Simulation summary

α-SrTa2O6, As on the O site (site 2 of 4), 1 of 24 replaced | DFT-r2SCAN | cell parameter a: 11.28 Å | lattice parameter b: 7.772 Å | lattice parameter c: 5.633 Å | mean dopant–neighbour distance over the 2 closest atoms: 2.507 Å | relative change in mean atomic volume: 4.031 %